Computed values

interstitially incorporated H in amorphous In–Ga–Sn–Zn–O (atomic ratio In:Ga:Sn:Zn = 2:1:1:2), 145-atom supercell, sample 6, E_F at the CBM, referenced to ½H2 / DD-PBE0 (remark: a learned potential made the glass; not checked against measurements) / formation energy at the most stable site (charge +1): -1.19 eV / formation energy at the most stable site (charge -1, counting only the hydride at -1): 0.53 eV
an O vacancy in amorphous In-Ga-Zn oxide (In:Ga:Zn = 2:1:1), 171-atom sample no. 2, Fermi level at the conduction band minimum, against ½O2 / DD-PBE0 (remark: a learned potential made the glass; not checked against measurements) / formation energy at the most stable site (charge +2): 2.39 eV
H interstitial in an amorphous In-W mixed oxide (In:W = 14:1 by moles of metal), 156-atom supercell, sample 1, E_F at the CBM, referenced to ½H2 / HSE06 (remark: a learned potential made the glass; not checked against measurements; includes a lasting rearrangement of the glass) / formation energy at the most stable site (charge -1, as a hydroxyl beside two trapped electrons): 0.39 eV
V_O in amorphous In-Zn-O (In:Zn = 5:1 at. ratio), 174-atom supercell, sample 5, E_F at the CBM, referenced to ½O2 / HSE06 (remark: a learned potential made the glass; not checked against measurements; corrected for the glass's own relaxation) / formation energy at the most stable site (charge +2): 1.01 eV
interstitial H in a non-crystalline In-Ga-Zn mixed oxide (In:Ga:Zn = 1:1:2 by moles of metal), 162-atom supercell, sample 1, E_F at the CBM, referenced to ½H2 / HSE06 (relaxed in HSE06) (remark: a learned potential made the glass; not checked against measurements) / formation energy at the most stable site (charge +1): -1.09 eV